compound & space group & case & functional & calculated energy gap [eV] \\
\hline
Sr2CoH6 & Fm-3m & (111) surface, 17.2 Å film & DFT (PBEsol) & 0.00 \\
TiGeSi & F222 & (110) surface, 8.4 Å film & DFT (PBE) & 0.00 \\
InGaSe2 & Cm, #8 & ultrathin sheet, number of layers: 2 & PBE+D3 & 1.22 \\
Ta2CS(11-20) slab & R-3m, #166 & 14.6-Å-thick slab & DFT (PBE) & 0.00 \\